First-principles data

aqueous species VOF(OH)2(H2O)⁻, distorted trigonal bipyramidal, doublet
functional: B3LYP-D4/C-PCM with no outer waters
internuclear distance of the V–F bond: 1.897 Å
bond distance between vanadium and the oxo oxygen: 1.626 Å
r(V-OH): 1.899 Å
V–O distance to the aqua ligand: 2.149 Å